Simulation summary

We ran r²SCAN on Fe₂OsAl [F4̄3m] and found that its E_f is -0.2 eV/atom.
We ran PET-MAD, harmonic, on a structure that the potential relaxed and DFT didn't on Sb₂F₅ [C2] and found that its lowest zone-center optical phonon frequency (MLIP, imaginary shown as negative) is 10 cm^-1, its highest Γ-point phonon frequency without LO-TO splitting (machine-learning potential) is 569 cm^-1, its phonon ω_min over cell-doubling q (ML potential, < 0 if imaginary) is -25 cm^-1, its MLIP minimum phonon frequency ω_min (negative if imaginary, otherwise 0) is -25 cm^-1 and its highest phonon wavenumber calculated with a machine-learning force field is 595 cm^-1.